Simulation summary

Compound  System  Theory  Remark  Transition level below conduction band (0/-2) [eV]
amorphous InGaZnO4 containing an O_i defect  at a site where it rests at charge 0 as a peroxide ion, with O bonded to Ga at 1.86 Å, and O bonded to Zn at 2.01 Å, In at 2.15 Å  HISS  a learned potential made the glass; not checked against measurements, and a related check on crystals missed; one site in one model; includes a lasting rearrangement of the glass  1.49